Calculated properties

clean TiN(100) surface, surface N atom (bonded to 5 Ti, and to Si of the adsorbate; 0.2 Å above the adsorbate-free surface's top heavy atom) beside the adsorbed product of the step SiH2(NHtBu)2 → SiH2(NHtBu)* + NHtBu*, areal coverage of 0.86 per square nanometer / r2SCAN+rVV10 (remark: the program warned about the relaxation's electronic state; the product may have lower forms) / shortest bond length N-Ti: 2.23 Å / longest bond length N-Ti: 2.31 Å / bond length N-Si (to the adsorbate): 1.71 Å